Computed values

## Mg at the Rh Σ3 (111)[1-10] symmetric tilt GB (fcc), solute coverage of one atom per 0.75 nm²
PBEsol results
remark: only its sign in r2SCAN was checked against measurements
effect of solute on work of separation, per solute atom, Rice-Wang (positive = cohesion-enhancing, negative = embrittling), ground-state solute site on either fracture surface: -0.69 eV

## the reaction RuCl2(CO)3* → RuCl(CO)3* + Cl* on Ru(0001) precovered with 13.8 Al per nm², 1.02 nm² cell
optB88-vdW//rev-vdW-DF2 results
remark: the same calculation in rev-vdW-DF2 missed its lab check on clean surfaces' barriers
saddle-point energy with respect to the gaseous reactant: -3.51 eV
change in transition-state energy from the clean surface, with both energies relative to the gas: 1.20 eV

## β-Si3N4(0001) with Cl and NH coverages of 6.0 and 6.0 nm⁻², etch step (*N)2SiCl2 + HCl(g) → (*N)SiCl3 + *NH (HCl breaking the Si-N back bond; once the site has reacted with 1 HCl; the site also has a dative bond to *NH2), 1.50 nm² surface cell
r²SCAN+rVV10 results
remark: other bonds change too; the saddle covers only a later part of the step
Δμz per cell (TS − initial surface, z pointing out of the surface): -0.05 e Å

## aqueous cleavage of the Sn-O bond of Sn(OH)3-OIn(OH)2(H2O) (a cluster model of an oxide of In, Ga, Zn or Sn, such as IGZO or ITO) by oxalic acid, microsolvated by 3 extra waters, 1 mol/L etchant, metal binds the entering ligand first
ωB97M-V/SMD//B3LYP-D4 results
remark: this method missed its lab check; the metal has fewer neighbors than in many solids, so may react far more easily than its film; the metal may hold too few waters; ωB97M-V's barriers on metals are below measured ones; forms with a further bridge, which can be much lower, were left out
gas-phase electronic energy component of the Gibbs free energy of activation at 25 °C: 185.6 kJ mol⁻¹
continuum solvation component of the Gibbs free energy barrier at 25 °C: -91.8 kJ mol⁻¹
ΔZPE term of the free-energy barrier ΔG‡ at 25 °C: -15.9 kJ mol⁻¹
thermal enthalpy correction to ΔG‡ (excluding ZPE) at 25 °C: 5.0 kJ mol⁻¹
ΔG‡ − ΔH‡ at 25 °C (entropic term, −TΔS‡): -13.3 kJ mol⁻¹

## reaction Al(N(CH3)2)3* → Al(N(CH3)2)2* + N(CH3)2* on Al/Ni-terminated NiAl(110) precovered with 1.2 iPr-amd per nm², 1.64 nm² cell, iPr-amd: N,N'-diisopropylacetamidinate
r²SCAN+rVV10//rev-vdW-DF2 results
remark: the same calculation in rev-vdW-DF2 missed its lab check on clean surfaces' barriers
Ea from the adsorbed reactant: 0.86 eV
change in transition-state energy from the clean surface, with both energies relative to the gas: 1.00 eV

## polar orthorhombic (Pca21) Hf0.5Zr0.5O2 with Ce on 12.5% of the cation sites, (111) epitaxial film, biaxial strain of -2%, alloy modelled by one Hf14Zr14Ce4O64 SQS, spatially uniform switching where the spacer layers turn polar and the polar layers turn into spacers
LDA results
remark: not checked against measurements
ferroelectric switching barrier: 18.4 meV per formula unit
energy of the switched state relative to the initial state, with the dopant sites unchanged: 3.9 meV per formula unit
spontaneous polarisation along c, taken as half the switched charge: 48.0 μC/cm2

## amorphous SiO2 with 1.4 free OH per nm², etch step (*O)3Si(OH) + HF(g) + HF(g) → (*O)2SiF(OH) + *OH + HF(g) (HF breaking the Si-O back bond, with a second HF as the proton's relay), at the Si that starts bonded to O at 1.62, O at 1.63, O at 1.65 and O at 1.66 Å, whose 1.66 Å bond breaks, 1.45 nm² cell
RPBE//r²SCAN+rVV10 results
remark: not checked against measurements; one patch of a glass that a learned potential made; one site of one small amorphous model; the surface is metastable, as it has a lower form
total adsorption energy of the two co-adsorbed reactants (negative for exothermic adsorption): -0.66 eV

## aluminium nitride (AlN), complex of a nitrogen self-interstitial and a nitrogen self-interstitial, charge state -1, C1 symmetry
HSE06 at r²SCAN's lattice results
remark: the defect has a further local mode, which wasn't calculated
smallest bond length r(N–N) in the defect center: 1.323 Å

## rutile SnO2 (space group P42/mnm), Cu on Sn's site, net spin 2 μB at charge -1 and 1 μB at charge -2
HISS results
ΔQ (-1/-2): 1.44 amu^½ Å
largest atomic displacement between the -1 and -2 charge states: 0.14 Å

## NbAl3 (space group I4/mmm), He migration by the interstitial mechanism
r2SCAN results
remark: not checked against measurements; one hop wasn't confirmed by a DFT saddle, so a barrier may be higher
classical energy barrier to three-dimensional migration (no ZPE): 1.32 eV
activation barrier for 3D migration including zero-point vibrational energy: 1.31 eV

## a-In–Ga–Zn–O with cation ratio In:Ga:Zn = 3:1:1, Zn atom (bonded to 4 O at 1.96 to 1.98 Å), defect-free, melt-quenched sample 5
LAK on r²SCAN geometries results
remark: such values missed their lab check; a learned potential made the glass
nuclear quadrupole coupling constant C_Q of ⁶⁷Zn: 17.3 MHz

## product complex for the gas-phase protonolysis reaction Pt(OH)F5 + H2O → Pt(OH)2F4 + HF, spin triplet
ωB97X-D3(BJ) results
H-F bond distance (bond that forms during the reaction): 0.97 Å
Mayer bond order (MBO) of the H–F bond created during the reaction: 0.83

## Bi 5-mer on Si(111) with a complete CH3 termination of one CH3 on every top Si atom, adsorbed without reacting with the surface
r²SCAN+rVV10 results
remark: this method missed its lab check
energy of the heaped or upright form relative to the flat-lying form: -0.99 eV

## gallium monoarsenide (GaAs), complex of a missing arsenic atom and carbon at the arsenic position, total magnetic moment 1 μB for q = -1 and 0 μB for q = -2
HSE06 + one-dimensional multiphonon theory results
remark: one charge is never the lowest (negative U); the pair isn't bound at some charges; one vibration describes it poorly; such values missed their lab check badly, and real capture can be far faster
direct MPE electron capture cross section at 300 K (initial charge -1): 4.2e-16 cm²
direct MPE electron capture cross section at 150 K (initial charge -1): 3.1e-17 cm²
direct MPE electron capture cross section at 450 K (initial charge -1): 9e-16 cm²
nonradiative electron capture coefficient at 300 K, direct multiphonon emission, for a center initially in charge state -1: 2e-08 cm³/s
apparent activation energy for thermally activated electron capture, from σn(T) near 300 K, capture at charge -1: 0.06 eV

## a-InZnO (In:Zn = 1:2), In atom (neighbours O at 2.10, 2.16, 2.19, 2.20 and 2.23 Å; nearest metal Zn at 2.95 Å; 2.63 Å from the defect) at an O vacancy with one H 3.9 Å away (charge 0; as H on metal; the missing O was bonded to 1 In and 3 Zn; the metals nearest to the vacant site are In at 1.9 Å, Zn at 1.9 Å, In at 2.4 Å, In at 2.6 Å and Zn at 3.2 Å)
r2SCAN results
remark: not checked against measurements; a learned potential made the glass; it may ionize in a larger cell; this method's Ga and In couplings were 30 to 70% too small in two measured radicals; the isotropic part lacks core polarization; this form is never the stable one in HSE06
A_iso(¹¹⁵In): 48.0 MHz
smallest-magnitude principal value of the ¹¹⁵In hyperfine tensor: 45.0 MHz
¹¹⁵In A-tensor principal value (middle by absolute value): 45.5 MHz
largest-magnitude principal value of the ¹¹⁵In hyperfine tensor: 53.6 MHz

## Mn-substituted 4H-SiC (P63mc, 6.25% of Si atoms replaced, dopant density 3.0×10²¹ cm⁻³), neutral dopant in a periodic supercell, quasi-cubic site with 4 C neighbors, undoped r2SCAN lattice parameters, 3m site symmetry, without SOC
LAK on r²SCAN geometries results
remark: not checked against measurements; another form is close in energy, and other methods may prefer it
⟨E⟩ of the spin-majority Mn d level in the valence band w.r.t. the valence band top: -0.80 eV
bottom of the majority-spin Mn d level in the valence band (above the valence band edge): -1.35 eV
upper edge of the majority-spin Mn d band in the valence band, relative to the VBM: -0.19 eV
filling of the majority-spin Mn d level in the valence band: 100 %
share on Mn of the majority-spin Mn d level in the valence band: 34 %

## zinc blende AlN with Li on 4.17% of the cation sites and P on 4.17% of the cation sites, stress-free, one quasi-random Al44Li2P2N48 cell
PBEsol results
remark: not checked against measurements
a: 4.370 Å

## cadmium(II) selenide (CdSe) (space group P6_3mc), wurtzite, uniaxial tension along [2-1-10], all other stress components relaxed
r2SCAN results
length of the most stretched Cd–Se bond at 0% tensile strain: 2.654 Å
length of the most stretched Cd–Se bond at 1% tensile strain: 2.658 Å
length of the most stretched Cd–Se bond at 2.5% tensile strain: 2.665 Å
length of the most stretched Cd–Se bond at 5% tensile strain: 2.679 Å
length of the most stretched Cd–Se bond at 7.5% tensile strain: 2.695 Å
length of the most stretched Cd–Se bond at 10% tensile strain: 2.714 Å

## MoCl5* on Si-terminated tetragonal MoSi2(112) with Cl* preadsorbed at 6.5 nm⁻², surface cell area 1.24 nm²
RPBE//rev-vdW-DF2 results
remark: the same calculation in rev-vdW-DF2 missed its lab check on clean surfaces; the surface itself rearranges; the layer rearranges into a higher form than its reference, and a lower one may exist; an adsorbed state may be short-lived; may include a further rebuilding of the surface
Ead (negative = bound): 0.40 eV

## CH3CH2OH* dissociation to CH2CH2OH* + H* on CH2CHCH2/Mo(110) with 2.7 CH2CHCH2 species/nm², surface cell area 1.12 nm²
optB88-vdW//rev-vdW-DF2 results
remark: the same calculation in rev-vdW-DF2 missed its lab check on clean surfaces' barriers; any barrier to entering the layer is left out
saddle-point energy with respect to the gaseous reactant: 0.00 eV

## a-GaZnO (Ga:Zn = 5:1), Ga atom (bonded to 4 O; 3.19 Å from the defect) at an O vacancy (charge +2; the missing O was bonded to 3 Ga; nearest metals Ga at 1.8 Å, Ga at 1.9 Å, Ga at 2.6 Å, Ga at 3.2 Å and Ga at 3.3 Å)
LAK on r²SCAN geometries results
remark: such values missed their lab check; a learned potential made the glass; includes a lasting rearrangement of the glass
⁷¹Ga NMR quadrupolar coupling parameter C_Q: 14.6 MHz

## second transition state of Si-Si bond rupture in SiH2(SiH3)-SiH3, modelling silicon, by F⁻(aq), 4 further explicit waters, etchant at 1 mol/L, associative path; at this point: Si-O forms and Si-Si breaks
ωB97M-V/SMD//B3LYP-D4 results
Si–Si(leaving group) Wiberg bond index: 0.03
IAO net charge q(Si) of the central atom: 0.88 e
IAO charge on the leaving Si: -0.26 e

## sinoite (disilicon dinitride oxide), manganese at the silicon position, total magnetic moment 4 μB for q = -1 and 5 μB for q = -2
r2SCAN results
remark: such energies were too low in their lab check
vertical transition energy for radiative electron capture, initial charge state -1: 1.21 eV
vertical optical transition energy for electron ionization at q = -2: 3.14 eV
vertical PL energy, valence band hole captured by the defect at q = -2: 2.48 eV
vertical absorption energy for exciting a valence band electron to the defect at charge -1: 4.42 eV

## gaseous SiClBr3, name: tribromochlorosilane
binary-encounter-Bethe (BEB) theory on G0W0 levels//ωB97X-D3(BJ) results
remark: not checked against measurements
electron-impact ionization rate constant (Maxwellian EEDF, Te = 2 eV): 4.2e-16 m³/s
electron-impact ionization rate constant (Maxwellian EEDF, Te = 3 eV): 3.9e-15 m³/s
electron-impact ionization rate constant (Maxwellian EEDF, Te = 5 eV): 2.7e-14 m³/s
electron-impact ionization rate constant (Maxwellian EEDF, Te = 10 eV): 1.4e-13 m³/s

## t-hafnium(IV) oxide, silver at the hafnium position
HSE06 results
ZPL position for electron capture by a center of charge -2: 3.98 eV
E_rel (e⁻ capture at q = -2): 1.39 eV
mean phonon energy of the q → q − 1 electron-capture transition with q = -2: 56 meV
classical energy barrier to non-radiative electron capture by the defect in charge state -2: 1.20 eV
PL band maximum ħω_max for radiative capture of a CBM electron in charge state -2: 2.59 eV
luminescence band width at 300 K for capture of an electron by the defect with charge -2: 0.74 eV

## a-In–Ga–Zn–O with cation ratio In:Ga:Zn = 1:3:6, Ga atom (neighbours O at 1.82, 1.84, 1.85 and 1.91 Å; nearest metal Ga at 3.02 Å), defect-free, melt-quenched sample 8
LAK ΔSCF on r²SCAN geometries results
remark: not checked against measurements; a learned potential made the glass
Ga 2p core-level binding energy shift relative to the Ga average in the defect-free film: 0.03 eV

## 3C-carborundum (space group F-43m), gold at the silicon position, 3C polytype, charge 0, spin 3/2, about Td symmetry, nucleus: Au with 4 C at 2.12 to 2.13 Å, part of the defect and with the most spin
DD-PBE0 on HSE06 geometries results
remark: transition-metal guests' couplings missed their lab check; the orbital term is left out, and may be large
¹⁹⁷Au Fermi contact term a_iso: -64.3 MHz
b(¹⁹⁷Au) (A∥ = A_iso + 2b): 0.00 MHz

## Br + GeH4 → HBr + GeH3 (abstraction, gas phase)
ωB97X-D3(BJ) results
r(Br–H) for the bond formed in the second product: 1.42 Å
Mayer bond index for the Br-H bond formed in the second product: 0.99
Hirshfeld partial charge q(Br) in the second product: -0.10 e

## Si atom occupying an Ni site in amorphous Ni50Ta50, mean value over the sites sampled
PBEsol on r²SCAN geometries results
remark: not checked against measurements; a learned potential made the glass; only 2 sites gave a value
ΔE_sub, reference: bulk Si, bulk Ni: -0.87 eV

## initially clean Al(110) with 26.7 O atoms added per nm², recoil ejection of O from the surface, momentum imparted along the outward normal to the topmost atom, O, held to the surface by 2 O-Al bonds, 0.90 nm² surface cell at 0 K
r²SCAN molecular dynamics results
remark: this method missed its lab check on differences between elements' cohesive energies
recoil ejection threshold: 10.3 eV
threshold recoil energy normalized to the frozen-atom removal energy: 1.15

## orthorhombic antipolar ZrO2 (space group No. 61, Pbca) containing yttrium on 6.25% and vanadium on 6.25% of its cation sites, zero pressure, one Zr28Y2V2O64 SQS
HSE06 on r²SCAN+rVV10 geometries results
remark: not checked against measurements
computed band gap Eg (counting any defect levels): 3.19 eV

## amorphous In-Ga-Zn oxide (In:Ga:Zn = 1:3:2), O atom (bonded to 1 In, 1 Ga and 1 Zn at 1.95 to 2.10 Å), defect-free, quenched sample 8
r²SCAN with semicore states results
remark: such values missed their lab check; a learned potential made the glass
¹⁷O quadrupolar coupling constant C_Q: 4.74 MHz